formula & case & method & remark & result \\
\hline
gas-phase reaction SnMe(NMe2)3 + H2O → Sn(NMe2)3(OH) + CH4 & - & r2SCAN-D4//PBE0-D3(BJ) & not checked against measurements & reaction enthalpy change, ΔH$_{rxn}$ (298 K) -50.9 kJ/mol \\
gas-phase reaction Hf(CH3O)(MeCp)2(CH3) + SiH3OH → Hf(OSiH3)(MeCp)2(CH3) + CH3OH & second reactant: a molecular model of a lone silanol, in its smallest model; surface modeled: silica & PBE0-D3(BJ)//ωB97X-D3(BJ) & not checked against measurements & enthalpy change from reactants to products at 298 K -24.9 kJ/mol \\
the gas-phase reaction Al(iPr)Cl2 → AlHCl2 + propene & - & PBE0-D3(BJ) & not checked against measurements & reaction enthalpy change, ΔH$_{rxn}$ (298 K) 122.0 kJ/mol; ΔS(298 K, 1 bar) for the reaction 156 J/(mol K) \\
gas-phase oxidative addition of NH$_{3}$ to Co(CO)$_{3}$ to form CoH(NH$_{2}$)(CO)$_{3}$ & - & CCSD(T)//ωB97X-D3(BJ) & the same calculation in ωB97M-V missed its lab check on transition metals' reaction enthalpies; a large T1 diagnostic; a species has a lower, rearranged form & enthalpy change from reactants to products at 298 K 6.9 kJ/mol \\